compound; case; method; remark; result
aqueous-phase oxidation by H₂O₂ of the Si-H bond in silicon modeled as a SiH(SiH₃)₂-H cluster; 1 further explicit water, etchant at 1 mol/L, multistep oxidation; ωB97M-V/SMD//B3LYP-D4; "this method missed its lab check; the change with temperature is unreliable"; "effective activation Gibbs energy at 80 °C (maximum rise above the lowest preceding minimum, reactants included) 163.3 kJ mol⁻¹; per-bond log10 TST rate (rate in s⁻¹) for 1 M etchant at T = 80 °C -11.3"
aqueous acid attack by H₃O⁺ on cluster-modeled MoO₃ (MoO₂(OH)-OMoO₂OH) with hydrolytic Mo-O bond rupture; 6 further explicit waters, etchant at 1 mol/L, hydrolysis; ωB97M-V/SMD//B3LYP-D4; "this method missed its lab check; the change with temperature is unreliable; the metal has fewer neighbors than in many solids, so may react far more easily than its film; the metal may hold too few waters; ωB97M-V's barriers on metals are below measured ones; forms with a further bridge, which can be much lower, were left out"; "effective activation Gibbs energy at 80 °C (maximum rise above the lowest preceding minimum, reactants included) 40.0 kJ mol⁻¹; per-bond log10 TST rate (rate in s⁻¹) for 1 M etchant at T = 80 °C 6.9; effective activation Gibbs energy at 160 °C (maximum rise above the lowest preceding minimum, reactants included) 56.9 kJ mol⁻¹; per-bond log10 TST rate (rate in s⁻¹) for 1 M etchant at T = 160 °C 6.1"
H₃PO₄-promoted hydrolytic Si-H bond rupture in the SiH₂(GeH₃)-H cluster of SiGe in water; 3 further explicit waters, etchant at 1 mol/L, direct path with no adduct; ωB97M-V/SMD//B3LYP-D4; "this method missed its lab check; the change with temperature is unreliable"; "effective activation Gibbs energy at 80 °C (maximum rise above the lowest preceding minimum, reactants included) 148.5 kJ mol⁻¹; per-bond log10 TST rate (rate in s⁻¹) for 1 M etchant at T = 80 °C -9.1; effective activation Gibbs energy at 160 °C (maximum rise above the lowest preceding minimum, reactants included) 163.8 kJ mol⁻¹; per-bond log10 TST rate (rate in s⁻¹) for 1 M etchant at T = 160 °C -6.8"
H₃PO₄-assisted hydrolysis of the Si–O bond in SiF₃-OHf(OH)₃ (hafnium silicate cluster model) in aqueous solution; 3 further explicit waters, etchant at 1 mol/L, associative path; ωB97M-V/SMD//B3LYP-D4; "this method missed its lab check; the change with temperature is unreliable; the metal has fewer neighbors than in many solids, so may react far more easily than its film; the metal may hold too few waters; forms with a further bridge, which can be much lower, were left out"; "Gibbs energy of activation at 80 °C taken as the largest increase from the reactants or any preceding minimum on or off the reaction path 53.2 kJ mol⁻¹; per-bond log10 TST rate (rate in s⁻¹) for 1 M etchant at T = 80 °C 5.0; Gibbs energy of activation at 160 °C taken as the largest increase from the reactants or any preceding minimum on or off the reaction path 55.8 kJ mol⁻¹; per-bond log10 TST rate (rate in s⁻¹) for 1 M etchant at T = 160 °C 6.2"
peracetic-acid-mediated oxidation of the Si-C linkage of Si(OH)F₂-CH₃ (cluster model of low-k OSG) in water; 3 further explicit waters, etchant at 1 mol/L, multistep oxidation; ωB97M-V/SMD//B3LYP-D4; "this method missed its lab check; the change with temperature is unreliable; probably too high, as this functional overestimates saddles with a long O-O bond"; "effective activation Gibbs energy at 80 °C (maximum rise above the lowest preceding minimum, reactants included) 144.2 kJ mol⁻¹; per-bond log10 TST rate (rate in s⁻¹) for 1 M etchant at T = 80 °C -8.5"
the aqueous oxidation of the Si-Ge bond of SiH2(OH)-GeH3 (a cluster model of SiGe) by ClO⁻; 3 further explicit waters, etchant at 1 mol/L, one-step oxidation; ωB97M-V/SMD//B3LYP-D4; "this method missed its lab check; the change with temperature is unreliable; only the oxidant's O transfer was searched, and its Cl transfer may be much faster; ωB97M-V's barriers for Ge and SiGe are far above those from measured etch rates"; "effective activation Gibbs energy at 80 °C (maximum rise above the lowest preceding minimum, reactants included) 44.5 kJ mol⁻¹; per-bond log10 TST rate (rate in s⁻¹) for 1 M etchant at T = 80 °C 6.3"
aqueous cleavage of the Si-N bond of Si(SiH3)3-NHSiH3 (a cluster model of silicon-rich nitride) by acid hydrolysis with H3O⁺; 3 further explicit waters, etchant at 1 mol/L, associative path; ωB97M-V/SMD//B3LYP-D4; "this method missed its lab check; the change with temperature is unreliable; rough, as its top isn't a saddle; ωB97M-V's Si-N barriers are far below those from measured etch rates"; "effective activation Gibbs energy at 80 °C (maximum rise above the lowest preceding minimum, reactants included) 48.6 kJ mol⁻¹; per-bond log10 TST rate (rate in s⁻¹) for 1 M etchant at T = 80 °C 5.7; effective activation Gibbs energy at 160 °C (maximum rise above the lowest preceding minimum, reactants included) 61.2 kJ mol⁻¹; per-bond log10 TST rate (rate in s⁻¹) for 1 M etchant at T = 160 °C 5.6"
the aqueous cleavage of the Si-Si bond of SiF2-Si on an edge of a ten-atom cage cut from silicon and capped with H, as on a (100) face (a cluster model of silicon) by acid hydrolysis with H3O⁺; 3 further explicit waters, etchant at 1 mol/L, associative path; ωB97M-V/SMD//B3LYP-D4; "this method missed its lab check; the change with temperature is unreliable; rough, as its top isn't a saddle; probably too high, as the hydronium must stay beside the bond"; "effective activation Gibbs energy at 80 °C (maximum rise above the lowest preceding minimum, reactants included) 143.7 kJ mol⁻¹; per-bond log10 TST rate (rate in s⁻¹) for 1 M etchant at T = 80 °C -8.4; effective activation Gibbs energy at 160 °C (maximum rise above the lowest preceding minimum, reactants included) 161.3 kJ mol⁻¹; per-bond log10 TST rate (rate in s⁻¹) for 1 M etchant at T = 160 °C -6.5"
the aqueous cleavage of the B-O bond of BF2-OSi(OH)3 (a cluster model of borosilicate glass) by HO2⁻ (keeping its O-O bond); 3 further explicit waters, etchant at 1 mol/L, associative path; ωB97M-V/SMD//B3LYP-D4; "this method missed its lab check; the change with temperature is unreliable; rough, as its top isn't a saddle"; "effective activation Gibbs energy at 80 °C (maximum rise above the lowest preceding minimum, reactants included) 110.3 kJ mol⁻¹; per-bond log10 TST rate (rate in s⁻¹) for 1 M etchant at T = 80 °C -3.4"
Sn-O bond breaking by aqueous H₂O₂ in the SnF₃-OSi(OH)₃ cluster model of Sn silicate without splitting the etchant's O-O bond; 3 further explicit waters, etchant at 1 mol/L, a path on which the metal first binds the new group; ωB97M-V/SMD//B3LYP-D4; "this method missed its lab check; the change with temperature is unreliable; the metal has fewer neighbors than in many solids, so may react far more easily than its film; the metal may hold too few waters; ωB97M-V's barriers on metals are below measured ones; forms with a further bridge, which can be much lower, were left out"; "effective activation Gibbs energy at 80 °C (maximum rise above the lowest preceding minimum, reactants included) 60.1 kJ mol⁻¹; per-bond log10 TST rate (rate in s⁻¹) for 1 M etchant at T = 80 °C 4.0"
Si–O bond cleavage in SiH₂(GeH₃)-OH (a cluster model of SiGe) by HF₂⁻ in aqueous solution; 3 further explicit waters, etchant at 1 mol/L, associative path; ωB97M-V/SMD//B3LYP-D4; "this method missed its lab check; the change with temperature is unreliable; rough, as its top isn't a saddle"; "effective activation Gibbs energy at 80 °C (maximum rise above the lowest preceding minimum, reactants included) 61.6 kJ mol⁻¹; per-bond log10 TST rate (rate in s⁻¹) for 1 M etchant at T = 80 °C 3.7"
the aqueous cleavage of the Si-N bond of SiF3-NHCH3 (a cluster model of SiCN) by HF with H3O⁺; 3 further explicit waters, etchant at 1 mol/L, its parts already together, associative path; ωB97M-V/SMD//B3LYP-D4; "this method missed its lab check; the change with temperature is unreliable; ωB97M-V's Si-N barriers are far below those from measured etch rates"; "effective activation Gibbs energy at 80 °C (maximum rise above the lowest preceding minimum, reactants included) 72.0 kJ mol⁻¹; log10(k_Eyring/s⁻¹) per bond at 80 °C with 1 mol/L pre-associated etchant 2.2"